Computed values

Q: What does MS-PBEl give for NaCl-type HgO (NaCl-type starting structure)?
A: The power reflection coefficient at 589 nm is 29.89 %, the n at 589 nm is 2.812, the optical extinction coefficient at a wavelength of 589 nm is 1.230, the n at 193 nm is 1.166 and the optical extinction coefficient at a wavelength of 193 nm is 1.363.
Measurements on HgO (phase not stated) find a refractive index of 2.37 (at 589 nm, lower of two listed values).

Q: What does PBEsol give for TaRu2Ni3Al4 (P4mm)?
A: The power reflection coefficient at 589 nm is 48.08 %, the n at 589 nm is 2.941, the optical extinction coefficient at a wavelength of 589 nm is 2.670, the n at 193 nm is 1.774 and the optical extinction coefficient at a wavelength of 193 nm is 2.333.

Task: estimate the G0W0+BSE result for Sr3ZnO4 (Amm2).
Answer: power reflection coefficient at 589 nm 11.75 % and n at 589 nm 2.043

Q: What does revTPSS give for MgHfZrAg (P4mm)?
A: The power reflection coefficient at 589 nm is 60.81 %, the n at 589 nm is 2.824, the optical extinction coefficient at a wavelength of 589 nm is 3.768, the n at 193 nm is 1.190 and the optical extinction coefficient at a wavelength of 193 nm is 1.919.

Task: estimate the PBEsol result for Ti2NbMn3 (P4/mmm) (uniaxially strained by -1.5% along [001]).
Answer: power reflection coefficient at 589 nm 62.35 %, n at 589 nm 4.760, optical extinction coefficient at a wavelength of 589 nm 4.171, n at 193 nm 0.736 and optical extinction coefficient at a wavelength of 193 nm 2.664

Task: estimate the rev-vdW-DF2 result for GePt2S4Se2 (P3m1).
Answer: power reflection coefficient at 589 nm 48.54 %, n at 589 nm 3.874, optical extinction coefficient at a wavelength of 589 nm 2.521, n at 193 nm 1.803 and optical extinction coefficient at a wavelength of 193 nm 2.163

Task: estimate the r²SCAN+D3(BJ) result for P (Pm-3m) (remark: doubtful: the k-mesh, or the interpolation on it, may be too coarse).
Answer: power reflection coefficient at 589 nm 85.27 %, n at 589 nm 1.078, optical extinction coefficient at a wavelength of 589 nm 4.996, n at 193 nm 1.920 and optical extinction coefficient at a wavelength of 193 nm 2.477
As measured, P (white (yellow), I-43m) has a refractive index of 2.144.

Q: What does PBEsol give for B2Al3N3P2 (R3m)?
A: The power reflection coefficient at 589 nm is 14.79 %, the n at 589 nm is 1.995, the optical extinction coefficient at a wavelength of 589 nm is 0.628, the n at 193 nm is 2.503 and the optical extinction coefficient at a wavelength of 193 nm is 1.950.

Task: estimate the PBEsol result for SrNbF6 (Fm-3m).
Answer: power reflection coefficient at 589 nm 3.029 %, n at 589 nm 1.421, optical extinction coefficient at a wavelength of 589 nm 0.003 and optical extinction coefficient at a wavelength of 193 nm 0.043

Q: What does r²SCANh give for PtTl2F6 (P-3m1) (uniaxially strained by +3% along [1-100], zero transverse strain)?
A: The power reflection coefficient at 589 nm is 9.666 %, the n at 589 nm is 1.902, the optical extinction coefficient at a wavelength of 589 nm is 0.000, the n at 193 nm is 2.482 and the optical extinction coefficient at a wavelength of 193 nm is 0.308.

Q: What does vdW-DF2 give for SnTiSe4 (P-42c)?
A: The power reflection coefficient at 589 nm is 35.03 %, the n at 589 nm is 3.502, the optical extinction coefficient at a wavelength of 589 nm is 1.138, the n at 193 nm is 1.412 and the optical extinction coefficient at a wavelength of 193 nm is 1.258.

Task: estimate the PBEsol result for MgCoGaO4 (Imma).
Answer: power reflection coefficient at 589 nm 19.59 %, n at 589 nm 2.437, optical extinction coefficient at a wavelength of 589 nm 0.556, n at 193 nm 1.306 and optical extinction coefficient at a wavelength of 193 nm 0.879

Q: What does PBEsol give for CaInSn4 (Immm) (on the lattice of SrInSn4)?
A: The power reflection coefficient at 589 nm is 75.55 %, the n at 589 nm is 2.157, the optical extinction coefficient at a wavelength of 589 nm is 5.032, the n at 193 nm is 0.378 and the optical extinction coefficient at a wavelength of 193 nm is 1.991.

Task: estimate the PBEsol result for YPd2Ge2 (I4/mmm).
Answer: power reflection coefficient at 589 nm 45.49 %, n at 589 nm 2.120, optical extinction coefficient at a wavelength of 589 nm 2.413, n at 193 nm 1.722 and optical extinction coefficient at a wavelength of 193 nm 1.925

Q: What does AM05 give for B2 TiRu?
A: The power reflection coefficient at 589 nm is 61.61 %, the n at 589 nm is 5.761, the optical extinction coefficient at a wavelength of 589 nm is 3.784, the n at 193 nm is 0.852 and the optical extinction coefficient at a wavelength of 193 nm is 2.884.

Task: estimate the PBEsol result for Mg4Pt2GaSn (P-6m2).
Answer: power reflection coefficient at 589 nm 53.27 %, n at 589 nm 3.052, optical extinction coefficient at a wavelength of 589 nm 3.116, n at 193 nm 1.162 and optical extinction coefficient at a wavelength of 193 nm 1.884

Q: What does PBEsol give for Sn2PN3 (P2_1)?
A: The power reflection coefficient at 589 nm is 38.37 %, the n at 589 nm is 3.440, the optical extinction coefficient at a wavelength of 589 nm is 1.617, the n at 193 nm is 1.970 and the optical extinction coefficient at a wavelength of 193 nm is 2.074.

Task: estimate the GW (G0W0 from HSE06) result for BaSrO4 (C2/m) (at 8 GPa).
Answer: power reflection coefficient at 589 nm 8.644 %, n at 589 nm 1.833, optical extinction coefficient at a wavelength of 589 nm 0.000, n at 193 nm 2.101 and optical extinction coefficient at a wavelength of 193 nm 0.069

Task: estimate the LDA result for Ca2CdSn (Fm-3m).
Answer: power reflection coefficient at 589 nm 54.38 %, n at 589 nm 2.684, optical extinction coefficient at a wavelength of 589 nm 3.156, n at 193 nm 0.815 and optical extinction coefficient at a wavelength of 193 nm 1.465

Q: What does r2SCAN give for Au (Fm-3m) (+1.5% (111) biaxial strain, out-of-plane dimension fixed) (remark: doubtful: two programs disagree under PBEsol)?
A: The power reflection coefficient at 589 nm is 71.77 %, the n at 589 nm is 0.693, the optical extinction coefficient at a wavelength of 589 nm is 2.636 and the n at 193 nm is 1.712.
As measured, unstrained Au (Fm-3m) has a refractive index of 0.23 (at 600 nm).

Task: estimate the MVS result for Ca2Au10AlGa (P-4m2).
Answer: power reflection coefficient at 589 nm 69.05 %, n at 589 nm 1.753, optical extinction coefficient at a wavelength of 589 nm 3.883, n at 193 nm 1.156 and optical extinction coefficient at a wavelength of 193 nm 1.470

Task: estimate the HSE06+BSE result for BiAlO3 (R3m).
Answer: power reflection coefficient at 589 nm 17.40 % and n at 589 nm 2.432

Q: What does rMS-RPBEl give for In2Al2SbAs3 (Cmmm)?
A: The power reflection coefficient at 589 nm is 59.09 %, the n at 589 nm is 5.062, the n at 193 nm is 0.884 and the optical extinction coefficient at a wavelength of 193 nm is 2.375.

Task: estimate the PBEsol result for PdAu2Zn2 (R-3m).
Answer: power reflection coefficient at 589 nm 67.61 %, n at 589 nm 1.487, optical extinction coefficient at a wavelength of 589 nm 3.490 and optical extinction coefficient at a wavelength of 193 nm 1.638

Task: estimate the LDA result for HCl (Fm-3m) (under an applied pressure of 1.5 GPa).
Answer: power reflection coefficient at 589 nm 36.80 %, n at 589 nm 3.784, optical extinction coefficient at a wavelength of 589 nm 1.031, n at 193 nm 0.449 and optical extinction coefficient at a wavelength of 193 nm 1.603

Task: estimate the r2SCAN result for CoFeBi2O8 (Cmmm) (under an applied pressure of 1.5 GPa).
Answer: power reflection coefficient at 589 nm 30.50 %, n at 589 nm 2.677, optical extinction coefficient at a wavelength of 589 nm 1.374, n at 193 nm 1.529 and optical extinction coefficient at a wavelength of 193 nm 0.974

Task: estimate the PBEsol result for TaFeGa5 (P4/mmm) (-2.25% (001) biaxial strain, out-of-plane dimension fixed).
Answer: power reflection coefficient at 589 nm 51.46 %, n at 589 nm 3.339, optical extinction coefficient at a wavelength of 589 nm 2.948, n at 193 nm 1.565 and optical extinction coefficient at a wavelength of 193 nm 3.167

Task: estimate the HSE06 result for ZnO (P3m1) (uniaxially strained by +2.4% along [11-20], zero transverse strain).
Answer: power reflection coefficient at 589 nm 12.19 %, n at 589 nm 2.073, optical extinction coefficient at a wavelength of 589 nm 0.000, n at 193 nm 1.892 and optical extinction coefficient at a wavelength of 193 nm 0.350
In experiments on unstrained ZnO (P63mc), the refractive index is 2.02 (average, white pigment).

Q: What does PBEsol give for HfRhIn5 (P4/mmm) (under an applied pressure of 2 GPa)?
A: The power reflection coefficient at 589 nm is 54.56 %, the n at 589 nm is 3.214, the optical extinction coefficient at a wavelength of 589 nm is 3.245, the n at 193 nm is 0.920 and the optical extinction coefficient at a wavelength of 193 nm is 2.489.

Task: estimate the r2SCAN result for VAgCd2 (P4/mmm).
Answer: power reflection coefficient at 589 nm 65.85 %, n at 589 nm 5.468, optical extinction coefficient at a wavelength of 589 nm 4.712, n at 193 nm 0.918 and optical extinction coefficient at a wavelength of 193 nm 1.967

Task: estimate the PBEsol result for ScPt2Cu (P4/mmm).
Answer: power reflection coefficient at 589 nm 61.72 %, n at 589 nm 3.855, optical extinction coefficient at a wavelength of 589 nm 4.088, n at 193 nm 1.139 and optical extinction coefficient at a wavelength of 193 nm 1.984

Task: estimate the MS1 result for Ni5Al6 (Immm).
Answer: power reflection coefficient at 589 nm 41.87 %, n at 589 nm 2.554, optical extinction coefficient at a wavelength of 589 nm 2.223, n at 193 nm 1.522 and optical extinction coefficient at a wavelength of 193 nm 2.432